DFT results

| crystal | space group | functional | remark | magnetic moment [μB per atom] |
|---|---|---|---|---|
| Sc2Ni3 | I4/mmm | DFT (r2SCAN) | - | 0.0 |
| tetragonal BaPSn | P4/nmm | DFT (r2SCAN) | - | 0.0 |
| orthorhombic Au5InZn | Cmcm | DFT (r2SCAN) | - | 0.0 |
| Zn5OS4 | I-4m2 | DFT (r2SCAN) | - | 0.0 |
| Zn2CoTa2O8 | C2/c | hybrid DFT (HSE06) | the magnetic order is undecided | 0.2 |
| monoclinic BaMn6O12 | C2/m | DFT (r2SCAN) | - | 0.0 |
| monoclinic MoO5Pa | C2/c | hybrid DFT (HSE06) | - | 0.0 |
| Dy2VO5 | P21/c | r²SCAN+U | 4f moments left out | 0.0 |